Calculated properties

Within r²SCAN+U on a learned potential's paths, Vac_La migration in trilayer nickelate La438 (ion charge: 3, path: the easiest that leads in all three directions) is found to have a migration energy for three-dimensional diffusion of 4.71 eV.